{"formula": "monoclinic Sr2AgAu", "sg": "P2_1/m", "xc": "r²SCAN", "bare conduction-electron plasma energy Ep [eV]": 4.08, "minimum unscreened ħω_p over polarizations [eV]": 3.50, "ħω of the lowest plasmon [eV]": 7.35, "localized surface plasmon resonance quality factor −ε1/ε2 at 633 nm": 0.49, "solar absorptance of an opaque sample [%]": 39, "VLT (10 nm film) [%]": 45}
{"formula": "HfTiPd14", "sg": "P4/mmm", "xc": "r²SCAN", "bare conduction-electron plasma energy Ep [eV]": 4.10, "minimum unscreened ħω_p over polarizations [eV]": 3.62, "ħω of the lowest plasmon [eV]": 8.47, "localized surface plasmon resonance quality factor −ε1/ε2 at 633 nm": 0.20, "solar absorptance of an opaque sample [%]": 36, "VLT (10 nm film) [%]": 17}
{"formula": "Sr2Ag3AuIn4", "sg": "P-4m2", "xc": "r²SCAN", "bare conduction-electron plasma energy Ep [eV]": 5.05, "minimum unscreened ħω_p over polarizations [eV]": 2.91, "ħω of the lowest plasmon [eV]": 9.44, "localized surface plasmon resonance quality factor −ε1/ε2 at 633 nm": 1.3, "solar absorptance of an opaque sample [%]": 28, "VLT (10 nm film) [%]": 38}
{"formula": "CaC2-type LuC2", "sg": "I4/mmm", "xc": "r²SCAN", "bare conduction-electron plasma energy Ep [eV]": 7.44, "minimum unscreened ħω_p over polarizations [eV]": 6.87, "ħω of the lowest plasmon [eV]": 3.42, "width of the transparency window above the plasmon [eV]": 0.53, "localized surface plasmon resonance quality factor −ε1/ε2 at 633 nm": 12, "solar absorptance of an opaque sample [%]": 11}
{"formula": "orthorhombic ScNiRhPt", "sg": "Pmmm", "xc": "r²SCAN", "bare conduction-electron plasma energy Ep [eV]": 5.04, "minimum unscreened ħω_p over polarizations [eV]": 4.80, "ħω of the lowest plasmon [eV]": 11.73, "solar absorptance of an opaque sample [%]": 41, "VLT (10 nm film) [%]": 18, "bandwidth of hyperbolic dispersion [eV]": 0.00}
{"formula": "HfNb2Mo2", "sg": "Cmcm", "xc": "r²SCAN", "bare conduction-electron plasma energy Ep [eV]": 5.97, "minimum unscreened ħω_p over polarizations [eV]": 4.96, "ħω of the lowest plasmon [eV]": 10.69, "localized surface plasmon resonance quality factor −ε1/ε2 at 633 nm": 0.12, "solar absorptance of an opaque sample [%]": 34, "VLT (10 nm film) [%]": 19}
{"formula": "orthorhombic Hf2AgAu", "sg": "Pmma", "xc": "r²SCAN", "bare conduction-electron plasma energy Ep [eV]": 3.81, "minimum unscreened ħω_p over polarizations [eV]": 3.13, "ħω of the lowest plasmon [eV]": 12.93, "solar absorptance of an opaque sample [%]": 47, "VLT (10 nm film) [%]": 21, "bandwidth of hyperbolic dispersion [eV]": 0.00}
{"formula": "La2Ru3Ge", "sg": "R-3m", "xc": "r²SCAN", "bare conduction-electron plasma energy Ep [eV]": 3.32, "minimum unscreened ħω_p over polarizations [eV]": 3.26, "ħω of the lowest plasmon [eV]": 12.11, "localized surface plasmon resonance quality factor −ε1/ε2 at 633 nm": 0.21, "solar absorptance of an opaque sample [%]": 38, "VLT (10 nm film) [%]": 21}
{"formula": "orthorhombic Ti2NbP", "sg": "Pnma", "xc": "r²SCAN", "bare conduction-electron plasma energy Ep [eV]": 2.40, "ħω of the lowest plasmon [eV]": 19.71, "solar absorptance of an opaque sample [%]": 42, "VLT (10 nm film) [%]": 18, "bandwidth of hyperbolic dispersion [eV]": 0.00, "interband ε2 averaged over 800–2500 nm": 45}
{"formula": "TmMgSn", "sg": "I4/mmm", "xc": "r²SCAN", "bare conduction-electron plasma energy Ep [eV]": 3.24, "minimum unscreened ħω_p over polarizations [eV]": 2.25, "ħω of the lowest plasmon [eV]": 13.85, "solar absorptance of an opaque sample [%]": 50, "VLT (10 nm film) [%]": 26, "bandwidth of hyperbolic dispersion [eV]": 0.00}
{"formula": "hexagonal MoNiP2", "sg": "P6_3/mmc", "xc": "r²SCAN", "bare conduction-electron plasma energy Ep [eV]": 3.39, "minimum unscreened ħω_p over polarizations [eV]": 3.34, "ħω of the lowest plasmon [eV]": 21.95, "solar absorptance of an opaque sample [%]": 49, "VLT (10 nm film) [%]": 22, "bandwidth of hyperbolic dispersion [eV]": 0.00}
{"formula": "orthorhombic VFe4Ga", "sg": "Cmmm", "xc": "r²SCAN", "bare conduction-electron plasma energy Ep [eV]": 3.94, "minimum unscreened ħω_p over polarizations [eV]": 3.50, "ħω of the lowest plasmon [eV]": 15.90, "solar absorptance of an opaque sample [%]": 42, "VLT (10 nm film) [%]": 18, "bandwidth of hyperbolic dispersion [eV]": 0.00}
{"formula": "tetragonal Sc2Zr2BiSb", "sg": "I4mm", "xc": "r²SCAN", "bare conduction-electron plasma energy Ep [eV]": 3.32, "minimum unscreened ħω_p over polarizations [eV]": 2.43, "ħω of the lowest plasmon [eV]": 16.10, "solar absorptance of an opaque sample [%]": 49, "VLT (10 nm film) [%]": 37, "bandwidth of hyperbolic dispersion [eV]": 0.00}
{"formula": "BaRh5P3", "sg": "Cmcm", "xc": "r²SCAN", "bare conduction-electron plasma energy Ep [eV]": 1.96, "minimum unscreened ħω_p over polarizations [eV]": 1.79, "ħω of the lowest plasmon [eV]": 18.54, "solar absorptance of an opaque sample [%]": 46, "VLT (10 nm film) [%]": 22, "bandwidth of hyperbolic dispersion [eV]": 0.00}
{"formula": "tetragonal Mg4Ir2Au", "sg": "I4/mmm", "xc": "r²SCAN", "bare conduction-electron plasma energy Ep [eV]": 4.68, "minimum unscreened ħω_p over polarizations [eV]": 2.22, "ħω of the lowest plasmon [eV]": 12.05, "localized surface plasmon resonance quality factor −ε1/ε2 at 633 nm": 0.02, "solar absorptance of an opaque sample [%]": 41, "VLT (10 nm film) [%]": 29}
{"formula": "orthorhombic WPd4Au", "sg": "Pmmm", "xc": "r²SCAN", "bare conduction-electron plasma energy Ep [eV]": 5.16, "minimum unscreened ħω_p over polarizations [eV]": 3.91, "ħω of the lowest plasmon [eV]": 23.41, "localized surface plasmon resonance quality factor −ε1/ε2 at 633 nm": 0.14, "solar absorptance of an opaque sample [%]": 34, "VLT (10 nm film) [%]": 14}